Computed values

anti-CdI2-type Ti2O [P-3m1] by r2SCAN => density of states within about 0.4 eV of the Fermi level 0.366 states/eV per atom
InGa4NAs4 [R3m], (11-20) surface, 3.9 Å thick layer by LDA => electron affinity 3.62 eV
CoNiCu2 [P2/m] by PBEsol => density of states within about 0.4 eV of the Fermi level 1.007 states/eV per atom, spin polarisation near the Fermi level -57.89 %, shear modulus (Hill average) 82.83 GPa, Young's modulus (Hill average) 218.1 GPa, largest spin moment on one atom 1.547 μB, Poisson's ratio (Hill average) 0.317
LiYCu2P2 [P-3m1], (10-10) surface, 6.8 Å thick layer by optB88-vdW (remark: doubtful: it includes the strain energy of another functional's geometry) => surface energy 1.73 J/m²
SnGe2Te3 [P3m1] by rVV10 => hole mass (harmonic mean over directions) 0.229 m_e
ordered CrTeBr0.5I0.5 [Pmm2] by LDA => net moment 1.02 μB per atom
ordered Ru3Al2Si0.5Ge0.5 [C2/m] by PET-MAD-S 1.6 (machine-learned potential) => energy of formation -0.67 eV per atom
NiAgCu3 [R3m], (11-20) surface, 5.2 Å thick layer by r2SCAN+rVV10 => density of states within about 0.2 eV of the Fermi level 0.506 states/eV per atom, spin polarisation near the Fermi level -27.75 %, largest spin moment on one atom 0.768 μB
Au3InSnBi [R3] by HSE06 => density of states within about 0.4 eV of the Fermi level 0.365 states/eV per atom
Ba2IrO4 [I4/mmm], (100) surface, 8.0 Å thick layer by PBEsol => density of states within about 0.2 eV of the Fermi level 0.948 states/eV per atom
Mn4PdNi5 [Pmmm] by SevenNet-l3i5 (machine-learned potential) (remark: doubtful: it relaxed to a cell whose proportions differ from the given one's by over 8%) => shear modulus (Hill average) 53.73 GPa, Young's modulus (Hill average) 144.9 GPa, highest zone-centre vibration of the computed cell 235.6 cm⁻¹, Poisson's ratio (Hill average) 0.349
TaWReS6 [Cm], freestanding sheet, 1L by optB88-vdW => ionization potential 5.85 eV